HfZr$_2$Cr (Pmmm), -3% equibiaxial strain in (010)
functional: PBEsol
a: 3.199 Å
b-axis lattice constant: 4.944 Å
lattice constant c: 4.731 Å
theoretical density: 9.163 g/cm³
nearest-neighbor distance averaged over all atoms: 2.856 Å
shortest bond length from Cr to its first coordination sphere: 2.856 Å